Simulation summary

formula; space group; system; functional; calculated maximum bandgap in the neighbourhood of the Fermi energy [eV]; calculated highest occupied to lowest unoccupied eigenvalue gap [eV]
ordered CdS0.4Se0.6; I-4m2; neutral missing S atom, 30-site supercell; PBEsol0; 2.293; 2.293
ordered In0.5Al0.5BP2; Pmm2; -; HSE; 1.134; 1.134